{"compound": "CuSi2", "space_group": "#225", "method": "r2SCAN meta-GGA", "volume [Å³ per atom]": 14.7}
{"compound": "Mn3Co5Pt2", "space_group": "#156", "method": "DFT (PBEsol)", "remark": "doubtful: the run may have ended in a false, metastable or unconverged electronic or spin state", "net moment [μB per atom]": 0.31}